{"compound": "Mg2Al2S5", "space_group": "P-3m1", "method": "DD-RSH-CAM", "theoretical bandgap difference (lowest direct − fundamental, DD-RSH-CAM) [eV]": 0.23}
{"compound": "Rb2Zr3Te6", "space_group": "C2/m, no. 12", "method": "r2SCAN", "net spin moment [μ_B/atom]": 0.00}
{"compound": "Hf4AlC2", "space_group": "Cmcm", "system": "(023) surface", "method": "PBEsol", "surface energy per unit area [J/m^2]": 2.19}
{"compound": "InAl2N3", "space_group": "Cm, no. 8", "method": "r2SCAN+rVV10", "modulus of elasticity in shear [GPa]": 94, "Young's modulus (Y) [GPa]": 241}
{"compound": "ZrNiAs(210) surface", "space_group": "Pnma, no. 62", "system": "NM calculation", "method": "r2SCAN", "surface energy per unit area [J/m^2]": 1.37}
{"compound": "Ga2AlAsSe3", "space_group": "P1, no. 1", "system": "V_Al (q = 0) center", "method": "r2SCAN", "vacancy-induced Δμ_tot [μ_B]": 0.00}
{"compound": "PbGe2I6", "space_group": "R-3, no. 148", "method": "r2SCAN+rVV10", "ρ_calc [g/cm3]": 5.44, "energy relative to competing phases [meV per atom]": 7, "E_coh [eV per atom]": 2.66}
{"compound": "Rb2TaNiSe4(001) surface", "space_group": "C2/c, no. 15", "method": "r2SCAN+rVV10", "surface energy per unit area [J/m^2]": 0.19}
{"compound": "Mg2GeO4", "space_group": "Pnma", "system": "ion: Cu, by: interstitial, directions: 1", "method": "a search for hops corrected in HSE06 (with a learned potential, which alone relaxed some or all structures)", "HSE06-calculated migration energy E_m of Cu_i along the easiest route [eV]": 1.125}
{"compound": "PbZrO4", "space_group": "I41/a, no. 88", "method": "G₀W₀@r2SCAN", "theoretical E_g^G₀W₀ [eV]": 3.04}
{"compound": "Mg18Zn8WO27", "space_group": "R-3m", "system": "(01-12) surface", "method": "r2SCAN", "work function [eV]": 2.32}
{"compound": "Y2RhGa", "space_group": "P21/m, no. 11", "method": "r2SCAN", "ρ_calc [g/cm3]": 6.46, "energy relative to competing phases [meV per atom]": 43, "E_coh [eV per atom]": 4.91, "Fermi-level density of states [per eV per atom]": 0.87}
{"compound": "Au2TiAl", "space_group": "Fm-3m", "method": "r2SCAN", "bulk modulus B_0 [GPa]": 157}
{"compound": "AgHg2GaTe4", "space_group": "I-42m", "system": "(001) surface", "method": "the study of adsorption in HSE06+D4 (starting from r2SCAN+rVV10's structures)", "remark": "at this coverage", "H adsorption energy (HSE06+D4) [eV]": 1.27}
{"compound": "ScTi2N2", "space_group": "C2/m, no. 12", "system": "V_N (q = 0) center, under nitrogen-rich conditions", "method": "r2SCAN", "E_form [eV]": 4.68}
{"compound": "Cs2CrH5", "space_group": "P4/mmm, no. 123", "method": "HSE06", "theoretical band gap [eV]": 3.54}